DFT results

- an adlayer of NO on Mo/Si-terminated tetragonal MoSi2(110), 1.25 nm² cell: rev-vdW-DF2 (remark: the surface itself rearranges) work function at an adsorbate density of 12.0 nm⁻² 5.96 eV, adsorbate Bader charge, averaged over the adlayer, at 12.0 adsorbates/nm² -0.77 e
- the gas-phase dissociative ionization e⁻ + BMeI2 → BMeI⁺ + I + 2 e⁻: PBE0-D3(BJ)//ωB97X-D3(BJ) (remark: not checked against measurements) thermochemical threshold Eth(0 K) 10.08 eV
- O vacancy in the vicinity of the a-In3GaZn2O8/a-Al2O3 interface, 1.7 Å into the amorphous In3GaZn2O8 from interface 2, total charge 0, reaction: the O vacancy + H2 → 2 H on its cations: r²SCAN + transition-state theory with a kT/h prefactor (remark: one path at one site in one model; an end point may not be fully relaxed; not checked against measurements) order of magnitude, log10(k/s⁻¹), of the forward rate with zero-point vibrational energy correction at 125 °C 0.2, order of magnitude, log10(k/s⁻¹), of the forward rate with zero-point vibrational energy correction at 400 °C 5.6, log10 of the ZPE-corrected reverse rate constant in s⁻¹ at 125 °C -0.2, log10 of the ZPE-corrected reverse rate constant in s⁻¹ at 400 °C 5.4
- hexagonal hafnium diboride (P6/mmm), Ru_Hf: RPBE on r²SCAN geometries (remark: not checked against measurements; may not be converged with the cell's size) defect formation energy of dissolved Ru, chemical potentials fixed by bulk Ru and bulk Hf 4.26 eV